Calculated properties

With LAK + Boltzmann transport with a constant mean free path, we obtain for RhGa3 (space group P4_2/mnm, tetragonal) (r2SCAN structure) (remark: the same calculation in r2SCAN missed its lab check) an apparent carrier density 1/(e·abs(⟨RH⟩)) at 295 K of 1.15 ×10²² cm⁻³ and a Hall-effect mobility at 295 K per nm of carrier mean free path of 0.833 cm2/V·s.

Calculations on NH3 adsorbed on the β-Si3N4(0001) surface bearing 6.0 Cl and 6.0 NH groups per nm² (coverage 0.67 per nm², intact) with RPBE-D3//r2SCAN+rVV10 (remark: not checked against measurements) yield an E_ads (negative for stable adsorption) of -0.16 eV.

Calculations on the gas-phase dissociative electron attachment e⁻ + ZnMe(GeH3) → ZnMe + GeH3⁻ with r2SCAN-D4//ωB97X-D3(BJ) (remark: not checked against measurements) yield a thermodynamic threshold (T = 0 K) of 1.22 eV.

Calculations on pseudomorphic Mo on Al(110) with PBEsol (remark: the same calculation in r2SCAN+rVV10 missed its lab check on wetting) yield a layer 1 addition energy per atom, relative to the equilibrium bulk metal (negative: wets) of 1.34 eV, a ΔE per atom for adding monolayer 2 from unstrained bulk metal of 0.16 eV, a ΔE per atom for adding monolayer 3 from unstrained bulk metal of 0.11 eV, a change in surface energy on adding the first monolayer, relative to the bulk metal of 1.88 J m-2, a monolayer binding energy per adatom, relative to atoms in vacuum, for the first ML (> 0 if bound) of 5.78 eV and an overlayer-to-subsurface energy difference per atom, E_sub − E_surf, for the first ML capped by one substrate layer of -1.53 eV.